Simulation summary

Fe4Co2Pt5Ni5 in Amm2, neutral Co-on-Pt antisite (next to 4 Fe, 4 Ni and 4 Pt), 32-atom cell by GGA-PBEsol → mean density of states in a window of roughly ±0.4 eV centred on EF 0.855 states/eV per atom, spin polarisation of the electronic states near the Fermi level -49.14 %, total magnetization of the cell 41.53 μB, highest spin moment of any atom 2.962 μB
Al₃Cu₂ in P-3m1, trigonal, substitutional Mg on the Al site (Mg(Al)) (11-fold site), 1 in 18 by TASK → mean density of states in a window of roughly ±0.4 eV centred on EF 0.213 states/eV per atom
CdHgSTe in R3m, rhombohedral, substitutional N on the S site (N(S)), 1 in 7 by GGA-PBEsol → calculated energy separation between the highest filled and lowest empty states 0.000 eV
wurtzite BP in P63mc, Pt substituting for B, 1 in 36 by r2SCAN+D3(BJ)-ATM (remark: doubtful) → substitution energy 3.37 eV
ordered Mg₀.₇₅Hg₀.₂₅Te in P-43m, cubic by HSE → calculated E_gap 1.98 eV
SnSiTe₃ in P-1, triclinic, substitutional Sb on the Te site (Sb(Te)) (site 2 of 3), 1 in 18 by GGA-PBEsol → unit cell dimension a 4.162 Å, lattice constant b 7.675 Å, c-axis lattice parameter 10.38 Å, mean distance between the dopant and its 3 nearest neighbours 2.907 Å, atomic volume change ΔΩ/Ω0 -1.178 %
NaAlSe2 in I-42d by GGA-PBEsol → highest phonon frequency at q = 0 for the cell used in the calculation 377.5 1/cm
PtCo₂, (001) surface slab, about 11 Å thick, with Fe for the outermost Co by GGA-PBEsol → net magnetic moment μ 1.53 μB per atom